- Cs₂LiAl₃F₁₂ (#166): r²SCAN0 magnetic moment per atom 0.0 Bohr magnetons per atom
- PaCuPO (#129): DFT (r2SCAN) magnetic moment per atom 0.2 Bohr magnetons per atom